Calculated properties

Crystal  Space group  System  Method  Remark  Result  experiment
YInN<sub>2</sub>  P3m1  -  DFT (PBEsol)  -  mean electronic relative permittivity 9.496; long-wavelength refractive index (mean over directions) 3.082  -
BaNaAgSnSe<sub>4</sub>  C2  at 2 GPa  DFT (PBE)  doubtful  mean electronic relative permittivity 7.094; long-wavelength refractive index (mean over directions) 2.663  -
CdTe  -  -  DFT (PBEsol)  doubtful  mean electronic relative permittivity 9.521  electronic permittivity 7.19 (sphalerite)
Zr<sub>3</sub>GeO<sub>8</sub>  Pmmm  -  DFT (PBE)  doubtful  mean electronic relative permittivity 5.183; long-wavelength refractive index (mean over directions) 2.277  -
spinel CdIn<sub>2</sub>O<sub>4</sub>  Fd-3m  -  DFT (PBE)  doubtful  mean electronic relative permittivity 5.258; long-wavelength refractive index (mean over directions) 2.293  -
AgInI<sub>2</sub>  I4/mcm  ε<sub>biax</sub> = +2% in the (110) plane, all other strains zero  DFT (PBEsol)  doubtful  mean electronic relative permittivity 7.874; long-wavelength refractive index (mean over directions) 2.806  -
orthorhombic FeS<sub>2</sub>  -  ε<sub>biax</sub> = +2% in the (001) plane, all other strains zero  DFT-LDA  doubtful  mean electronic relative permittivity 21.84; long-wavelength refractive index (mean over directions) 4.674  unstrained FeS2 (Pa-3): electronic permittivity 19.8 (298 K); unstrained FeS2 (pyrite type, Pa-3): refractive index 2.5 (at 496 nm)
ordered W<sub>0.5</sub>Mo<sub>0.5</sub>O<sub>3</sub>  P4cc  -  RPBE  doubtful  mean electronic relative permittivity 8.290; long-wavelength refractive index (mean over directions) 2.879  -
YSc<sub>2</sub>InN<sub>4</sub>  I4/mmm  -1.5% uniaxial deformation along [110]  DFT (PBE)  doubtful  mean electronic relative permittivity 10.28; long-wavelength refractive index (mean over directions) 3.206  -
MgScGaSnN4  Pm  -  r2SCAN meta-GGA  -  mean electronic relative permittivity 5.757  -
1T-SnS<sub>2</sub>  -  ε<sub>biax</sub> = +3% in the (0001) plane, all other strains zero  PBE+D3(BJ)  doubtful  mean electronic relative permittivity 8.048  unstrained SnS2 (P-3m1): electronic permittivity 7.6 (in the basal plane, infrared reflectivity)
BeZnO2  P3m1  -  DFT (PBEsol)  -  mean electronic relative permittivity 3.922; long-wavelength refractive index (mean over directions) 1.980; birefringence (extraordinary less ordinary index) 0.055  -